Calculated properties

HSEsol run on baddeleyite-type hafnium dioxide, F-for-O substitution next to a Sc-for-Hf substitution, in its lowest form at each charge (remark: not checked against measurements) finished: donor level (+/0) above E_v = 0.18 eV, pressure coefficient of the energy separation from the VBM up to the (+1/0) level = 5 meV/GPa, pressure coefficient of the (+1/0) transition level relative to the conduction band, as depth below the CBM = 7 meV/GPa